Simulation summary

When a defect pair of Mn incorporated on the Ga sublattice and Sc incorporated on the Ga sublattice in wurtzite gallium nitride (P63mc) (charge 0, spin 2, about Cs symmetry, nucleus: Ga with 4 N at 1.94 to 1.95 Å, 3.28 Å from the atom with the most spin, mean of 2 alike) is calculated with HSE06 (remark: the isotropic part lacks core polarization), the Fermi contact term for ⁶⁹Ga is 11.4 MHz and the b(⁶⁹Ga) (axial hf term, A∥ = a + 2b) is 0.73 MHz.